* glaserite-type K₃O₈V₂Y(0001): r2SCAN meta-GGA E_surf 0.41 J/m²
* O₆Ru₂Sr(0001) (P3̄1m): r2SCAN meta-GGA E_surf 0.87 J/m²
* CoRu₃(101̄0) (P6₃/mmc): r2SCAN meta-GGA E_surf 2.84 J/m²
* CrHf₂₄Si₁₅(010) (Imm2): r2SCAN meta-GGA E_surf 2.46 J/m²
* CsCu₃Lu₂Se₅(150) (Cmcm): r2SCAN meta-GGA E_surf 0.36 J/m²
* Ca3Pt2 (R-3), (11-20) surface: r2SCAN meta-GGA E_surf 0.79 J/m²
* Nb₆Si₅(170) (Ibam): r2SCAN meta-GGA E_surf 2.27 J/m²
* Pd₈Se(310) (I4/mmm): r2SCAN meta-GGA E_surf 1.17 J/m²
* Ga₂GeNa₂S₆(130) (Fdd2): r2SCAN meta-GGA (remark: perhaps lowered by a distortion) E_surf 0.57 J/m²
* Ba₈CrLa₁₅O₃₂(112̄0) (R3̄m): r2SCAN meta-GGA (remark: may be polar) E_surf 0.90 J/m²
* CrNb₄Si₃(100) (I4/mcm): r2SCAN meta-GGA E_surf 2.61 J/m²
* Ga₇Mg₆O₁₆(211) (I4̄3d): r2SCAN meta-GGA E_surf 0.57 J/m²
* CuMg₄Pt(321) (I422): r2SCAN meta-GGA E_surf 1.13 J/m²
* O₃₆Pt₁₇Si(011̄2) (P3̄m1): r2SCAN+rVV10 E_surf 1.22 J/m²
* Cu2HgSnSe3S (Cm), (001) surface: r2SCAN+rVV10 E_surf 0.43 J/m²
* Br₄Cs₂Zn(210) (Pnma): r2SCAN+rVV10 E_surf 0.20 J/m²
* Y2InSe (R-3m), (10-14) surface: r2SCAN+rVV10 E_surf 0.90 J/m²
* BeHf₆N₄(101̄) (C2/m): r2SCAN meta-GGA E_surf 1.64 J/m²
* ordered Hf₀.₅Zr₀.₅O₂(102̄) (P2₁): r2SCAN meta-GGA E_surf 1.50 J/m²
* Cu₂In₂S₅Zn(501) (C222₁): r2SCAN meta-GGA E_surf 0.56 J/m²
* Au8Sn3 (R-3c), (10-14) surface: r2SCAN meta-GGA (remark: perhaps lowered by a distortion) E_surf 0.46 J/m²
* GeNSc₂(101̄1) (P6₃/mmc): DFT (PBEsol) E_surf 1.59 J/m²
* AsZr₃(120) (P4₂/n): r2SCAN+rVV10 E_surf 1.99 J/m²
* PbSn₇(100) (P4̄3m): r2SCAN meta-GGA E_surf 0.58 J/m²
* GaPt₂Sr₃(010) (Cmcm): r2SCAN meta-GGA E_surf 0.42 J/m²
* Zn6GeSi2Se12 (I-42m), (102) surface: r2SCAN meta-GGA (remark: perhaps lowered by a distortion) E_surf 0.39 J/m²
* Ca₃F₄₀SrTi₈(011) (Cm): r2SCAN meta-GGA E_surf 0.24 J/m²
* NSc₄(110) (C2/c): r2SCAN+rVV10 E_surf 1.49 J/m²
* LaSb (P4/mmm), (001) surface: r2SCAN+rVV10 E_surf 0.74 J/m²
* Al₃La₂Mg(213̄1) (R3̄m): r2SCAN+rVV10 E_surf 1.24 J/m²
* Rh₃Ti₄(112̄0) (R3̄): r2SCAN meta-GGA E_surf 1.93 J/m²
* Ac₄InTe₃(010) (Cmmm): r2SCAN meta-GGA E_surf 0.51 J/m²